When Rb2P2S6 (space group Immm) is calculated with r2SCAN+rVV10, the D_calc is 2.65 g/cm3, the formation energy with respect to competing phases is -62 meV per atom and the cohesive energy per atom is 3.54 eV/atom.

We ran VASP (PBE, rigid bands) on p-type F–Si6–CH3 stretched by 1.5% at a 2D carrier density of 1.7×10¹³ cm⁻² and found that its ΔEg (Stark) is -49 meV.

We ran VASP (PBE) on the Cu overlayer formed on Rh(100) at T = 350 K and F = 0.1 ML s⁻¹ and found that its terrace diffusion barrier Ed is 0.561 eV, its step-down barrier E_down is 0.402 eV, its log₁₀ of the nucleation density in islands/cm² is 12.68, its seed-layer fraction not covered at 1 monolayers is 7.47 % and its fraction of atoms intermixed into the seed by exchange is 0.0 %.

We ran r2SCAN+rVV10 on Y2Se3 (space group Fddd) and found that its formation enthalpy is -2.19 eV/atom.